Au4 In1 Pt1 (P6̄m2, hexagonal)
functional: PBEsol
density of states within about 0.2 eV of the Fermi energy: 0.396 states/eV per atom

As3 Hf1 La1 Pb1 (P2₁/m, monoclinic)
functional: PBEsol
cell volume per atom: 24 Å^3/atom

Co3 Mg2 Ti2 (R3m, rhombohedral)
functional: PBEsol+DMFT
highest long-lived on-site d-electron moment in the paramagnetic (PM) phase: 0.826 Bohr magnetons
largest instantaneous d-electron local moment: 1.696 Bohr magnetons
QP mass enhancement: 1.805

Al2 Ge1 La2 Pb3 (P3m1, trigonal), +1.6% [112̄0] uniaxial strain, lateral dimensions fixed
functional: PET-OMAD-S (machine-learned potential)
strain energy: 1.419 meV atom⁻¹
longitudinal stress in uniaxial tension (+) or compression (−): 1.017 GPa